Simulation summary

formula  symmetry  system  theory  remark  result  experimental value
CuGePAs  R3m  -  LDA  -  D(E) averaged from about 0.2 eV below to about 0.2 eV above E_F 0.331 states/eV per atom; average Fermi velocity 5.774 10⁵ m/s  -
Hf2Nb2Zn  I4/mmm  -  PBEsol  -  frequency of the lowest Γ-point optical mode (negative values denote imaginary frequencies) 78.61 cm^-1; basal-plane resistivity due to electron-phonon scattering at 300 K 25.88 μΩ cm; phonon-limited electrical resistivity ρ_c at 300 K 76.55 μΩ cm; electron-phonon coupling constant λ 0.823; average distance an electron travels between collisions at 300 K 2.718 nm  -
Cu3AuSb8  C2/m  -  SevenNet-0 (machine-learned potential)  doubtful: it relaxed to a cell whose proportions differ from the given one's by over 8%  enthalpy of formation 0.02 eV/atom  -
Ba2La2Cu2S4TeSe  Amm2  -  PBEsol  doubtful: the cell and its end members may not have kept one structure  ΔH_mix relative to BaLaCuS2Se (Cmcm) and BaLaCuS2Te (Cmcm) 5.369 meV per atom  -
CdSc2S4  P-42m  with the lattice vectors of CdAl2S4  HSE06  -  calculated bandgap energy 2.97 eV  unstrained CdSc2S4 (spinel, Fd-3m): optical gap = 2.3 eV (optical absorption)
PbCd4Se5  Imm2  [100], [010] shear strain component = +5.4%  PET-MAD-S 1.6 (machine-learned potential)  -  E_strained − E_unstrained 1.608 meV per atom; τ 0.315 GPa  -
C54 titanium digermanide  Fddd  (001)-plane biaxial strain: -1%  PBEsol  -  frequency of the lowest Γ-point optical mode (negative values denote imaginary frequencies) 98.95 cm^-1  -
CaRh4P3  P4/mmm  -  PET-MAD-S 1.6 (machine-learned potential)  -  frequency of the lowest Γ-point optical mode (negative values denote imaginary frequencies) 91.31 cm^-1  -
trigonal selenium  -  (10-10)-plane biaxial strain: -2%  PBEsol+D3(BJ)  -  E_strained − E_unstrained 5.722 meV per atom; ⟨σ_∥⟩ (tension positive) -1.906 GPa  -
LiK2BiCl6  R3  -  rMS-RPBEl  -  mean atomic volume 31.2 Å^3/atom  -
LaPt2Al2  P4/mmm  on the lattice of LaPt2Zn2  PBEsol  without LO-TO splitting  highest phonon wavenumber at q = 0 (without LO–TO splitting) 371 cm^-1  -
Ag2ZnF4  I-4  -  HSE06  -  B_0 24 GPa  -
ZrSnNi4  F-43m  pressurized to 2.5 GPa  HSE06  -  D(E) averaged from about 0.2 eV below to about 0.2 eV above E_F 0.715 states/eV per atom  -
TiAu4  I4/m  -  HSE06  without LO-TO splitting  highest phonon wavenumber at q = 0 (without LO–TO splitting) 211 cm^-1  -
BaMg2P2O8  P-3  -  r2SCAN  without LO-TO splitting  highest phonon wavenumber at q = 0 (without LO–TO splitting) 1187 cm^-1  -
MgLaAgGe2  F222  -  OFR2  -  mean atomic volume 20.9 Å^3/atom  -
Ga2Al2N3As  P3m1  pressurized to 20 GPa  r2SCAN  doubtful  frequency of the lowest Γ-point optical mode (negative values denote imaginary frequencies) 13.58 cm^-1  -
HfTiVN3  P3m1  -  PBEsol  -  mean atomic volume 9.7 Å^3/atom  -
In4Ga3Sb7  R3m  -  r2SCAN  -  D_calc 5.550 g/cm³; average nearest-neighbor distance ⟨d_NN⟩ 2.728 Å; unit cell dimension a 4.510 Å; c-axis lattice parameter 77.49 Å; ⟨d_NN⟩ (Sb site, 4-fold coordination) 2.765 Å  -
Ni7Zn  Fm-3m  -  HSE06  -  enthalpy of formation -0.12 eV/atom  -
ordered Si0.5Ge0.5  P-6m2  [0001], [11-20] shear strain component = +1.2%  LDA  -  E_strained − E_unstrained 0.455 meV per atom; τ 0.586 GPa  -
eta-AuSn4  Ccce  -1.6% biaxial strain in the (010) plane  r2SCAN  without LO-TO splitting  highest phonon wavenumber at q = 0 (without LO–TO splitting) 141 cm^-1  -
BaInSiH  P3m1  -  PBEsol  -  C33 50.71 GPa; C44 38.81 GPa; Hill-averaged Poisson ratio 0.198; polycrystalline longitudinal sound velocity 4.216 km/s; isotropic aggregate V_S 2.588 km/s; Debye temperature from elastic wave velocities 302.4 K  -
AuAg2  C2/m  -  r2SCAN+D3(BJ)-ATM  -  mean atomic volume 17.2 Å^3/atom  -